DFT results

bixbyite In₂O₃ (#206), pair made of N replacing O and an O vacancy defect, net magnetization 1 μB (q = +2), 0 μB (q = +1), metastable geometry for q = +1; HSE06 + one-dimensional multiphonon theory (remark: one charge is never the lowest (negative U); the host also self-traps holes; from an extrapolated curve; the repulsion is overstated; depends on where the coupling is taken; such values missed their lab check badly, and real capture can be far faster); direct multiphonon hole capture cross-section at 300 K, charge state +1: 4e-20 cm²; direct multiphonon hole capture cross-section at 150 K, charge state +1: 7.6e-22 cm²; direct multiphonon hole capture cross-section at 450 K, charge state +1: 2.5e-19 cm²; direct multiphonon rate coefficient for hole capture at T = 300 K into the defect with initial charge q = +1: 2.1e-13 cm³/s; thermal activation energy of σp near 300 K, hole capture by the defect in charge state +1: 0.13 eV
α-quartz SiO₂, pair made of F replacing O and Hf replacing Si, net magnetization 0 μB (q = +1), 1 μB (q = 0), metastable geometry for q = 0; HSE06 + one-dimensional multiphonon theory (remark: it has rearranged away from the named sites; one charge is never the lowest (negative U); the carrier changes its orbital on the way; one vibration describes it poorly; from an extrapolated curve; near or past the s-wave limit, so it only shows fast capture; such values missed their lab check badly, and real capture can be far faster); electron capture cross section by direct multiphonon emission at 300 K for the defect in charge state +1: 1.6e-12 cm²; electron capture cross section by direct multiphonon emission at 150 K for the defect in charge state +1: 3.4e-12 cm²; electron capture cross section by direct multiphonon emission at 450 K for the defect in charge state +1: 9.8e-13 cm²; electron trapping coefficient at 300 K via direct multiphonon emission, trap charge state +1 prior to capture: 2.6e-05 cm³/s; activation energy of the electron capture cross-section near 300 K, charge state +1: -0.03 eV